Computed values

Q: What does MGGAC give for Sr2LiO2I [R-3m, no. 166]?
A: The theoretical band gap is 3.21 eV.

Q: What does r2SCAN give for BaCoSeSO8 [Cm, no. 8] (parallel spins)?
A: The theoretical band gap is 1.59 eV.

Q: What does DSH give for copper(I) dicyanamide [Cmcm, no. 63] (under uniaxial strain of +2% in the [001] direction)?
A: The theoretical band gap is 5.09 eV.

Task: estimate the r2SCAN result for C14 TiCr2 (P = 9 GPa).
Answer: theoretical band gap 0.00 eV

Task: estimate the PBEsol result for Ca2TiO4 [P4122] (+1.5% uniaxial strain along [001]).
Answer: theoretical band gap 3.20 eV

Task: estimate the HSE06 result for SC16 gallium arsenide [Pa-3, no. 205] (under uniaxial strain of -1.5% in the [111] direction).
Answer: theoretical band gap 0.00 eV
In experiments on unstrained GaAs (ZnS type, F-43m), the band gap is 1.35 eV (298 K).

Task: estimate the MS-PBEl result for FePt6Zn [P4/mmm].
Answer: theoretical band gap 0.00 eV

Q: What does HSE06 give for Zr2TiPt4Si4 [Immm, no. 71] (uniaxial strain ∥ [010]: +2.4%, transverse dimensions constant)?
A: The theoretical band gap is 0.00 eV.

Q: What does mBJ give for Li2O [Pnma] (-1.5% uniaxial strain along [001])?
A: The theoretical band gap is 8.19 eV.
When unstrained Li2O (Fm-3m) is measured, the band gap is 8.0 eV (single crystal).

Task: estimate the LAK result for CoAsS3 [C2/m, no. 12].
Answer: theoretical band gap 0.00 eV

Task: estimate the DD-RSH-CAM+SOC result for germania [C2/m, no. 12] (under uniaxial strain of +0.5% in the [001] direction).
Answer: theoretical band gap 9.43 eV
Experimentally, unstrained GeO2 (amorphous) has an optical gap of 5.6 eV (absorption edge, fused glass).

Task: estimate the PBEsol+SOC result for FeAgO4 [I-4, no. 82] (+1.6% (100) biaxial strain).
Answer: theoretical band gap 0.00 eV

Q: What does ωB97X give for LuHI2 [P63/mmc, no. 194] (under uniaxial strain of +0.8% in the [11-20] direction)?
A: The theoretical band gap is 8.07 eV.

Task: estimate the HSE06 result for Cd3HgS2Se2 [R3m, no. 160] (-0.8% (11-20) biaxial strain).
Answer: theoretical band gap 1.17 eV

Q: What does r2SCAN give for Pt2NiAg3 [C2/m, no. 12] (at the lattice parameters of Pt2NiCu3)?
A: The theoretical band gap is 0.00 eV.

Task: estimate the GW (G0W0 from r²SCAN) result for Cd4HgSTe4 [R3m, no. 160].
Answer: theoretical band gap 0.66 eV